First-principles data

Fr3CuAg2As2 (C2/m)
functional: HSE06
mean distance from the As site to its 3 nearest neighbours: 2.481 Å